Simulation summary

## ordered W0.2Mo0.8S0.8Se1.2, tellurium substituting for selenium (site 1 of 6) in a sheet, 1-in-12 replacement
optB86b-vdW results
remark: doubtful: it includes the strain energy of another functional's geometry
substitution energy: 0.75 eV

## Pt3Sn2S2Se8 (P3m1), tellurium substituting for sulfur (next to 3 Pt), 1-in-6 replacement
PET-OMat-S (machine-learned potential) results
remark: doubtful: it includes the strain energy of another functional's geometry
substitution energy: -0.20 eV